First-principles data

When the carbon-lutetium pair (C_O–Lu_Hf) in monoclinic HfO2 (charge +3, on the O site with 3 Hf at 2.04 to 2.14 Å, atom: C with 2 O at 1.32 to 1.33 Å and 2 Hf at 2.39 to 2.65 Å, part of the defect) is calculated with r²SCAN ΔSCF (remark: such values missed their lab check; less sure, as charge may have moved towards the hole), the core-level C 1s binding-energy shift (relative to interstitial C at charge +4) is -3.35 eV and the final-state (screening) part of the C 1s shift (relative to interstitial C at charge +4) is -0.48 eV.

When the magnesium-phosphorus pair (Mg_Si–P_Si) in 4H-SiC (4H polytype, charge -1, on the Si site with 4 C at 1.88 to 1.89 Å, atom: C with 1 P at 1.73 Å, 2 Si at 1.85 to 1.86 Å and 1 Mg at 2.11 Å, 1.7 Å from the defect) is calculated with PBEsol ΔSCF on r²SCAN geometries (remark: such values missed their lab check), the core-level C 1s binding-energy shift (relative to the same site in the perfect crystal) is -0.73 eV and the core-level C 1s binding-energy shift (relative to the mean over C's sites in the perfect crystal) is -0.76 eV.

We ran r²SCAN ΔSCF on r²SCAN+rVV10 geometries on a C atom (bonded to 3 H and Al) of intact adsorbed AlMe2(OiPr) on bare Ir(111) (coverage 0.98 per nm²) (remark: not checked against measurements; partly dissociated, with a bond stretched by over 18%) and found that its core-level C 1s binding-energy shift (relative to C bonded to 3 H and Al in gaseous AlMe2(OiPr), 1.95 Å from its heavy neighbour, after adding the adsorbate-free surface's work function) is -0.99 eV, its initial-state part of the C 1s shift (relative to C bonded to 3 H and Al in gaseous AlMe2(OiPr), 1.95 Å from its heavy neighbour, after adding the adsorbate-free surface's work function) is 0.92 eV and its final-state (screening) part of the C 1s shift (relative to C bonded to 3 H and Al in gaseous AlMe2(OiPr), 1.95 Å from its heavy neighbour, after adding the adsorbate-free surface's work function) is -1.91 eV.

When cadmium on a lattice site (Cd_C) in C in Fd-3m, No. 227 (charge -2, atom: C with 3 C at 1.48 Å and 1 Cd at 1.92 Å, 1.9 Å from the defect) is calculated with HSE06 ΔSCF on r²SCAN geometries (remark: such values missed their lab check; one k-point can split like atoms by about 0.3 eV), the core-level C 1s binding-energy shift (relative to the perfect crystal) is -4.46 eV.

When a C atom (in a molecule with no bond to the surface; bonded to 3 H and C) of intact adsorbed SiMe3(OEt) on hydroxylated α-Al2O3(0001) surface with 15.3 bridging OH groups per nm² (adsorbed at a surface density of 0.73 × 10¹⁴ per cm²) is calculated with r²SCAN ΔSCF on r²SCAN+rVV10 geometries (remark: not checked against measurements), the core-level C 1s binding-energy shift (relative to C bonded to 3 H and C in gaseous SiMe3(OEt)) is -0.82 eV, the initial-state part of the C 1s shift (relative to C bonded to 3 H and C in gaseous SiMe3(OEt)) is 0.14 eV and the final-state (screening) part of the C 1s shift (relative to C bonded to 3 H and C in gaseous SiMe3(OEt)) is -0.96 eV.

When a C atom (bonded to 2 H, N and C; C-N 1.46 Å, C-C 1.53 Å; one of 3 alike) of intact adsorbed Hf(NEtMe)4 on α-cristobalite SiO2(101) with 4.9 F per nm² (coverage 0.61 per nm²) is calculated with HSE06 ΔSCF on r²SCAN+rVV10 geometries (remark: not checked against measurements), the core-level C 1s binding-energy shift (relative to C bonded to 2 H, N and C in gaseous Hf(NEtMe)4) is 0.52 eV.

When a C atom (in C4H9O; bonded to 3 H and C; one of 3 alike) of the adsorbed product of the step OH* + tBuOH → OtBu* + H2O on hydroxylated anatase TiO2(001), with 4.7 terminal OH per nm² (coverage 0.78 per nm²) is calculated with HSE06 ΔSCF on r²SCAN+rVV10 geometries (remark: not checked against measurements; the real surface's full reconstruction is left out; the product may have lower forms), the core-level C 1s binding-energy shift (relative to C bonded to 3 H and C in gaseous tBuOH) is -0.63 eV.

We ran PBEsol ΔSCF on r²SCAN+rVV10 geometries on a C atom (in CH3O; bonded to 3 H and O) of the adsorbed product of the step MeOH → OMe* + H* (MeOH dissociates at a bond to H) on O-covered W(110) (0.50 ML, threefold sites, 2×1) (adsorbed at a surface density of 0.88 × 10¹⁴ per cm²) (remark: not checked against measurements; the product may have lower forms) and found that its core-level C 1s binding-energy shift (relative to C bonded to 3 H and O in gaseous MeOH, after adding the adsorbate-free surface's work function) is -1.30 eV.

We ran HSE06 ΔSCF on r²SCAN+rVV10 geometries on a C atom (bonded to 2 F and 2 C; C-F 1.33 Å, C-C 1.57 to 1.58 Å; one of 3 alike) of intact adsorbed octafluorocyclobutane on adsorbate-free β-Si3N4(0001) (adsorbed at a surface density of 0.67 × 10¹⁴ per cm²) (remark: not checked against measurements; the surface is metastable, as it has a lower form; at best metastable, as a reacted form is lower; less sure, as electrons probably drifted into a level that the hole pulls down) and found that its core-level C 1s binding-energy shift (relative to C bonded to 2 F and 2 C in gaseous C4F8) is -0.19 eV.

When a C atom (in C2H5Ga; bonded to 3 H and C) of the adsorbed product of the step O-H* + O-GaEt2* → (O)2GaEt* + C2H6 (earlier: GaEt3 binds at O-H and loses Et as C2H6) on a-InGaZnO4 (6.9 OH/nm²) (adsorbed at a surface density of 0.86 × 10¹⁴ per cm²) is calculated with HSE06 ΔSCF on r²SCAN+rVV10 geometries (remark: not checked against measurements; one small patch, and a learned potential made the glass; the surface is metastable, as it has a lower form; the product may have lower forms), the core-level C 1s binding-energy shift (relative to C bonded to 3 H and C in gaseous GaEt3) is -1.01 eV.

We ran PBEsol ΔSCF on r²SCAN+rVV10 geometries on a C atom (bonded to H and 2 O) of intact adsorbed HCOOH on bare, unpassivated (111) Cu2O (adsorbed at a surface density of 0.81 × 10¹⁴ per cm²) (remark: not checked against measurements; another termination may be more stable; the surface is metastable, as it has a lower form; partly dissociated, with a bond stretched by over 18%; includes a rearrangement of the slab; less sure, as electrons probably drifted into a level that the hole pulls down) and found that its core-level C 1s binding-energy shift (relative to C bonded to H and 2 O in gaseous HCOOH) is -2.66 eV.

When a C atom (bonded to 3 H and N; one of 8 alike) of intact adsorbed Zr(NMe2)4 on bare, unpassivated (110) GaAs (adsorbed at a surface density of 0.74 × 10¹⁴ per cm²) is calculated with HSE06 ΔSCF on r²SCAN+rVV10 geometries (remark: not checked against measurements), the core-level C 1s binding-energy shift (relative to C bonded to 3 H and N in gaseous Zr(NMe2)4, a mean over 8 such atoms) is 0.14 eV.

We ran CCSD(T) with a fixed core hole on r²SCAN+rVV10 geometries on a C atom (bonded to 3 H and C) of gaseous propene (isolated-molecule calculation) and found that its core-level C 1s binding-energy shift (relative to C bonded to 4 H in gaseous CH4) is 0.02 eV.

When a C atom (in C4H9O; bonded to 2 H and 2 C; one of 2 alike) of reacted butanal (turned into C4H9O (with H from the slab, on Ru)) on Ru(0001) fully covered with fcc-site H (adsorbed at a surface density of 0.99 × 10¹⁴ per cm²) is calculated with r²SCAN ΔSCF on r²SCAN+rVV10 geometries (remark: not checked against measurements; other products may be lower; the hole is probably overscreened in this small cell), the core-level C 1s binding-energy shift (relative to C bonded to 2 H and 2 C in gaseous butanal, a mean over 2 such atoms, after adding the adsorbate-free surface's work function) is -1.37 eV and the final-state (screening) part of the C 1s shift (relative to C bonded to 2 H and 2 C in gaseous butanal, a mean over 2 such atoms, after adding the adsorbate-free surface's work function) is -1.62 eV.

We ran HSE06 ΔSCF on r²SCAN+rVV10 geometries on a C atom (in CHO; bonded to H and O, and to O of the surface) of reacted CO (turned into CHO2 (with OH from the slab, on Ge)) on Ge(100)-(2×1), with one OH and one H on each dimer, and every OH on the same side of the row (coverage 0.78 per nm²) (remark: not checked against measurements; other products may be lower; less sure, as electrons probably drifted into a level that the hole pulls down) and found that its core-level C 1s binding-energy shift (relative to C bonded to O in gaseous CO) is -3.39 eV.

When a C atom (in CO; bonded to O, and to Cu of the surface) of the adsorbed product of the step CoCp(CO)2 → Co(C5H5)(CO)* + CO* on bare Cu(110) (coverage 0.93 per nm²) is calculated with PBEsol ΔSCF on r²SCAN+rVV10 geometries (remark: not checked against measurements; the product may have lower forms), the core-level C 1s binding-energy shift (relative to C bonded to O and Co in gaseous CoCp(CO)2, after adding the adsorbate-free surface's work function) is -2.13 eV.

When a C atom (in C5HF6O2; bonded to O and 2 C; one of 2 alike) of reacted hexafluoroacetylacetone (enol) (split into C5HF6O2 (on Zn) and H (on O)) on hydroxylated wurtzite ZnO(10-10) with 3.0 terminal OH, 3.0 bridging OH and 3.0 H2O per nm² (adsorbed at a surface density of 0.75 × 10¹⁴ per cm²) is calculated with PBEsol ΔSCF on r²SCAN+rVV10 geometries (remark: not checked against measurements; other products may be lower; less sure, as electrons probably drifted into a level that the hole pulls down), the core-level C 1s binding-energy shift (relative to C bonded to O and 2 C in gaseous Hhfac, a mean over 2 such atoms) is -2.33 eV.

We ran r²SCAN ΔSCF on r²SCAN+rVV10 geometries on a C atom (in C2H6N; bonded to 3 H and N; one of 2 alike) of the adsorbed product of the step Hf(NMe2)4 → Hf(NMe2)3* + NMe2* on bare, unpassivated (-111) surface of the monoclinic polymorph of ZrO2 (adsorbed at a surface density of 0.75 × 10¹⁴ per cm²) (remark: not checked against measurements; the product may have lower forms) and found that its core-level C 1s binding-energy shift (relative to C bonded to 3 H and N in gaseous Hf(NMe2)4, a mean over 8 such atoms) is -1.14 eV, its initial-state part of the C 1s shift (relative to C bonded to 3 H and N in gaseous Hf(NMe2)4, a mean over 8 such atoms) is 0.01 eV and its final-state (screening) part of the C 1s shift (relative to C bonded to 3 H and N in gaseous Hf(NMe2)4, a mean over 8 such atoms) is -1.15 eV.

We ran PBEsol ΔSCF on r²SCAN+rVV10 geometries on a C atom (in C2H6GaO; bonded to 2 H, C and Ga) of the adsorbed product of the step O-GaEt2* + H2O → O-GaEt(OH)* + C2H6 (earlier: GaEt3 binds at O-H and loses Et as C2H6) on hydroxylated rutile SnO2(110), with 4.7 terminal OH and 4.7 bridging OH per nm² (coverage 0.78 per nm²) (remark: not checked against measurements; the product may have lower forms) and found that its core-level C 1s binding-energy shift (relative to C bonded to 2 H, C and Ga in gaseous GaEt3) is -0.26 eV.

We ran r²SCAN ΔSCF on r²SCAN+rVV10 geometries on a C atom (in C3H7O; bonded to H, O and 2 C) of reacted iPrOH (split into C3H7O (on Ta) and H (on Ta)) on bare θ-TaN(0001), ending in Ta (adsorbed at a surface density of 1.12 × 10¹⁴ per cm²) (remark: not checked against measurements; the surface is metastable, as it has a lower form; other products may be lower) and found that its core-level C 1s binding-energy shift (relative to C bonded to H, O and 2 C in gaseous iPrOH, after adding the adsorbate-free surface's work function) is -0.55 eV, its initial-state part of the C 1s shift (relative to C bonded to H, O and 2 C in gaseous iPrOH, after adding the adsorbate-free surface's work function) is 2.01 eV and its final-state (screening) part of the C 1s shift (relative to C bonded to H, O and 2 C in gaseous iPrOH, after adding the adsorbate-free surface's work function) is -2.56 eV.

When a C atom (bonded to 1 H at 1.09 Å and 3 C at 1.63 to 1.65 Å; bonded to the added H; 0.9 Å into the 4H-SiC from the interface at the Si face (0001) of 4H-SiC) at a regular C-C bond with added 2 H (charge +2; 0.1 Å into the 4H-SiC from the interface at the Si face (0001) of 4H-SiC) in a stack of SiO2/4H-SiC (polar faces, model 4) is calculated with HSE06 ΔSCF (remark: atoms' shifts narrowly missed their lab check; one small model of the interface; a bond of the stack has broken; the named bond stays whole, and another breaks), the core-level C 1s binding-energy shift (relative to the same atom without the defect) is 0.95 eV.

We ran r²SCAN ΔSCF on r²SCAN+rVV10 geometries on a C atom (in C2H6Al; bonded to 3 H and Al; C-Al 2.02 Å) of the adsorbed product of the step AlHMe2 → AlMe2* + H* on uncovered (0001) face of cobalt (adsorbed at a surface density of 1.19 × 10¹⁴ per cm²) (remark: not checked against measurements; the product may have lower forms) and found that its core-level C 1s binding-energy shift (relative to C bonded to 3 H and Al in gaseous AlHMe2, after adding the adsorbate-free surface's work function) is -1.60 eV, its initial-state part of the C 1s shift (relative to C bonded to 3 H and Al in gaseous AlHMe2, after adding the adsorbate-free surface's work function) is 1.29 eV and its final-state (screening) part of the C 1s shift (relative to C bonded to 3 H and Al in gaseous AlHMe2, after adding the adsorbate-free surface's work function) is -2.89 eV.

When a C atom (bonded to 3 H and N; one of 3 alike) of intact adsorbed NMe3 on clean (010) face of orthorhombic NiSi (Pnma, shortest axis b) (adsorbed at a surface density of 0.89 × 10¹⁴ per cm²) is calculated with PBEsol ΔSCF on r²SCAN+rVV10 geometries (remark: not checked against measurements; the thin slab distorts; the surface is metastable, as it has a lower form), the core-level C 1s binding-energy shift (relative to C bonded to 3 H and N in gaseous NMe3, after adding the adsorbate-free surface's work function) is -0.36 eV.

When a C atom (in CHF2; bonded to H and 2 F, and to N of the surface) of reacted CF2 (turned into CHF2 (with H from the slab, on N)) on Si(100)-(2×1) with every dimer capped by one NH2 and one H, the NH2 groups aligned on one side of the row (adsorbed at a surface density of 0.85 × 10¹⁴ per cm²) is calculated with HSE06 ΔSCF on r²SCAN+rVV10 geometries (remark: not checked against measurements; other products may be lower; less sure, as electrons probably drifted into a level that the hole pulls down), the core-level C 1s binding-energy shift (relative to C bonded to 2 F in gaseous CF2) is -3.84 eV.

When a C atom (bonded to 2 H, O and C) of intact adsorbed EtOH on bare β-Ga2O3(010) (coverage 0.73 per nm²) is calculated with HSE06 ΔSCF on r²SCAN+rVV10 geometries (remark: not checked against measurements; the surface is metastable, as it has a lower form), the core-level C 1s binding-energy shift (relative to C bonded to 2 H, O and C in gaseous EtOH) is 0.32 eV.

When a C atom (bonded to 3 H and N; C-N 1.49 Å) of intact adsorbed HNMe2 on AlN(0001) surface with three F atoms per four surface Al atoms (adsorbed at a surface density of 1.00 × 10¹⁴ per cm²) is calculated with HSE06 ΔSCF on r²SCAN+rVV10 geometries (remark: not checked against measurements; the slab has an unscreened polarization field; a bond of the surface opens), the core-level C 1s binding-energy shift (relative to C bonded to 3 H and N in gaseous HNMe2) is 0.35 eV.

When a C atom (in C6H14N; bonded to H, N and 2 C; one of 2 alike) of the adsorbed product of the step SiH3(NiPr2) → SiH3* + NiPr2* on bare TiN(100) (coverage 0.86 per nm²) is calculated with PBEsol ΔSCF on r²SCAN+rVV10 geometries (remark: not checked against measurements; the product may have lower forms; the hole is probably overscreened in this small cell), the core-level C 1s binding-energy shift (relative to C bonded to H, N and 2 C in gaseous SiH3(NiPr2), after adding the adsorbate-free surface's work function) is -2.23 eV.

We ran PBEsol ΔSCF on r²SCAN+rVV10 geometries on a C atom (in C6H6N; bonded to H and 2 C; one of 5 alike) of the adsorbed product of the step OH* + aniline → NHPh* + H2O on hydroxylated h-La2O3(0001) with 10.0 OH nm⁻² (adsorbed at a surface density of 0.83 × 10¹⁴ per cm²) (remark: not checked against measurements; one of several forms of this termination; the surface is metastable, as it has a lower form; the product may have lower forms; a little less sure, as it converged slowly) and found that its core-level C 1s binding-energy shift (relative to C bonded to H and 2 C in gaseous aniline, C-C 1.39 to 1.40 Å) is -1.98 eV.